DFT results

We ran rev-vdW-DF2 on N in place of one Cu atom 1.0 Å below the Al-terminated θ-CuAl2(001) surface (N relaxes off the site) (remark: this method missed its lab check on pure metals; metastable, as a structure with a displaced host atom lies lower; reference state: metastable, as the impurity lies lower away from the site) and found that its E_segr from a like site at 3.5 Å depth to this site (negative if exothermic) is -0.78 eV.
When Se on Re's site at the I2 stacking fault on (0001) in Re in P63/mmc is calculated with RPBE on r²SCAN geometries (remark: not checked against measurements; the reference site may not be converged), the ΔE_seg (site adjacent to the fault plane, nearest position, negative = segregation favored) is 0.200 eV and the segregation energy at the lowest-energy site near the fault (negative = bound) is -0.074 eV.
When Ga substituting for Os at the I2 intrinsic stacking fault on (0001) in Os in P6_3/mmc is calculated with RPBE on r²SCAN geometries (remark: not checked against measurements; the reference site may not be converged), the ΔE_seg (site adjacent to the fault plane, nearest position, negative = segregation favored) is -0.594 eV.
We ran RPBE on r²SCAN geometries on Al_Ru at the (112) APB in RuAl intermetallic in Pm-3m (R = 1/2[11-1], after in-plane sliding away from the ideal structure) (remark: not checked against measurements) and found that its ΔE_seg (site adjacent to the fault plane, nearest position, negative = segregation favored) is -0.700 eV.